DFT results

HSE gives La3Mn2N5 (space group Immm, orthorhombic) (remark: not the ground state) a calculated band gap of 0.00 eV.